DFT results

| Compound | Case | Theory | Remark | Result |
|---|---|---|---|---|
| Cr at the bcc Mo Σ5 (210)[001] symmetric tilt GB | solute swapped for a Mo atom 1.0 Å from the plane of the boundary, one per 0.89 nm² of boundary area | r²SCAN | this method missed its lab check | solute segregation energy, referenced to a substitutional site in bulk Mo (negative values favour segregation) -0.27 eV |
| Ni at the coincidence interface of Mo(110) with Ru(0001) | one solute atom per 1.05 nm², matched at 15:16 surface cells, rotated by 24.7°, Ru strained by 3% and 0.9% | GGA-PBEsol | not checked against measurements; an idealized interface, with no sites tried inside the Ru | solute binding energy at the most stable site relative to a substitutional site in bulk Mo, negative if bound -0.75 eV |